Calculated properties

Li13P4N10Br3 (space group Fm-3m, no. 225)
functional: DFT-r2SCAN
conduction-band density-of-states effective mass: 0.73 m_e
effective density of states in the conduction band at room temperature: 1.6e+19 cm⁻³
ΔE to next CB: 1.12 eV
hole effective mass mh*: 3.5 m_e
valence band DOS mass: 5.1 m_e
Nv at room temperature: 2.9e+20 cm⁻³

YIrF7 (space group P21/c)
functional: DFT-r2SCAN
conduction-band density-of-states effective mass: 32 m_e
effective density of states in the conduction band at room temperature: 4.4e+21 cm⁻³
separation between the lowest conduction band and the next one of the same spin: 0.00 eV
hole effective mass mh*: 44 m_e
valence band DOS mass: 29 m_e
Nv at room temperature: 4e+21 cm⁻³